Calculated properties

According to r2SCAN+U, Li2Co2(PO4)(P2O7) in Cm has a formation energy from the elements of -2.22 eV/atom.

According to r2SCAN, ZnCo4Fe11Hf8 in #12 has a formation energy from the elements of -0.25 eV/atom.

At the r2SCAN+U level, CoFe2O2F4 in P21 shows a formation energy from the elements of -2.18 eV/atom.

At the r2SCANh level, Rb2Li2Lu2O5 in P3m1 shows a formation energy from the elements of -2.61 eV/atom.

At the PBE+U level, LiVCl3 in P6322 shows a formation energy from the elements of -1.72 eV/atom.

According to r2SCAN+rVV10, Ca6NiMn2N6 in R-3 has a formation energy from the elements of -0.88 eV/atom.

At the PBE level, Ta4USi3 in #140 shows a formation energy from the elements of -0.20 eV/atom.

According to r2SCAN, W2V2Ba6O17 in #160 has a formation energy from the elements of -2.98 eV/atom.